DFT results

An O atom (bonded to C, and to 2 Mo of the surface) of intact adsorbed CO on bare Mo(110) slab (adsorption density 0.89 nm⁻²) was studied in r2SCAN ΔSCF on r2SCAN+rVV10 geometries (remark: not checked against measurements), where its chemical shift of the oxygen 1s binding energy relative to oxygen bonded to carbon in CO vapour, corrected by adding the work function of the adsorbate-free surface equals -6.37 eV, its initial-state component of the O 1s binding energy shift with respect to O bound to C in gaseous CO, vacuum-referenced by adding the adsorbate-free surface's work function equals -0.65 eV and its final-state contribution to the O 1s core-level shift relative to O bonded to C in gas-phase CO, with the work function of the adsorbate-free surface added equals -5.72 eV.